First-principles data

* volume diffusion of Ca in fcc Rh: GGA-PBEsol (remark: the same calculation in r2SCAN missed its lab check) Ca–V pair migration energy (Rh sites) 1.95 eV